HSE06 on r2SCAN geometries gives the nearest metal to an H on metal at interstitial H (charge -1) in amorphous gallium zinc oxide with an atomic Ga:Zn ratio of 1:1 (remark: such values missed their lab check; a learned potential made the glass; some sites aren't minima in HSE06; some sites include a lasting rearrangement of the glass; most sites probably have a lower form) an average absolute value of e²qQ/h (C_Q) for ⁶⁷Zn at 25 such sites occupied by zinc of 23.8 MHz, a smallest absolute ⁶⁷Zn quadrupole coupling constant C_Q among 25 sites occupied by Zn of 13.3 MHz, a 25-site maximum of the magnitude of C_Q = eQV_zz/h for Zn-67 where the atom in question is Zn of 35.7 MHz, a ⁶⁷Zn NQCC (C_Q) magnitude scatter (1σ, N = 25 Zn sites) of 6.0 MHz, a size of the quadrupole coupling C_Q of ⁶⁷Zn, mean over the 17 sites where it's bonded to 3 O and 1 H of 24.5 MHz and a size of the quadrupole coupling C_Q of ⁶⁷Zn, mean over the 8 sites where it's bonded to 4 O and 1 H of 22.1 MHz.
HSE06 predicts that Zn_Al point defect close to the interface of amorphous Al2O3 on amorphous InGa3Zn2O8 (0.2 Å into the amorphous Al2O3 from interface 2, at a site bonded to 4 O) (remark: one site in one model) has a net spin moment of the cell at charge -1 of 0.00 Bohr magnetons, a nearest-neighbor distance of the Zn atom, to O, charge state -1 of 1.918 Å and a net atomic charge on the Zn atom from IAO population analysis, charge state -1 of 1.54 e.
r2SCAN+rVV10 gives P21/c HfO2 with 6.25% of the cations replaced by Si and 6.25% by Ti (stress-free, one quasi-random Hf28Si2Ti2O64 cell) (remark: not checked against measurements; the polar phase is strongly distorted; a more distorted form of the stress-free monoclinic phase is lower) a total energy difference with respect to the polar Pca2_1 polymorph of -30.0 meV per formula unit.
r2SCAN+rVV10 on rev-vdW-DF2 geometries gives an ordered monolayer of the sulfonic acid C4H10O3S (R-SO3H → RSO3* + H*, R = butyl, H* on a surface anion) on adsorbate-free rutile-type SnO2(110) (remark: this kind of calculation missed its lab check; sensitive to the slab's thickness; at one density or more, not every molecule is bonded to the surface) a SAM packing density with the lowest energy per adsorbate (2.33 vs 3.11 vs 4.66) of 2.33 molecules/nm².